Simulation summary

Formula & System & Functional & Remark & Core-level Ir 4f7/2 binding energy (from the Fermi level, calibrated to one measured line) [eV] & Core-level Ir 4f7/2 binding-energy shift (relative to the substrate's own line) [eV] \\
\hline
bare Ir(111) & surface Ir atom (bonded to H and 9 Ir; level with the adsorbate-free surface's top heavy atom; one of 3 alike) beside the adsorbed product of the step Ru(EtCp)2 → C14H17Ru* + H* (Ru(EtCp)2 dissociates at a C-H bond of an ethyl's CH3), coverage 0.98 per nm² & PBEsol ΔSCF on r2SCAN+rVV10 geometries & its lab check passed, but had no case like this; the product may have lower forms & 60.33 & -0.48 \\